According to HSE06 hybrid DFT, VRhO4 (space group Cmcm) has a calculated Eg^dir of 2.36 eV.
At the r2SCAN+rVV10 level, FeTe (space group Cmme) shows a calculated Eg^dir of 0.48 eV.
At the HSE06 hybrid DFT level, CdIn2S4 (space group Fd-3m) shows a calculated Eg^dir of 2.34 eV and a calculated Eg^SOC of 2.21 eV. In experiments on it, the smallest direct gap is 2.62 eV (300 K, absorption) and the band gap is 2.28 eV (300 K, indirect, absorption).
According to r2SCAN meta-GGA, TiAl2O5 (space group C2/c) (no spin) has a calculated Eg^dir of 3.11 eV.
At the r2SCAN meta-GGA level, SnCa3O4 (space group P21/m) shows a calculated Eg^dir of 2.61 eV.
At the HSE06 hybrid DFT level, B2AsP (space group I-42d) shows a calculated Eg^dir of 2.05 eV.
At the r2SCAN+U level, CoWO6C (space group Pc) shows a calculated Eg^dir of 2.89 eV.
According to HSE06 hybrid DFT, LiBe4BN4 (space group R-3m) has a calculated Eg^dir of 4.71 eV.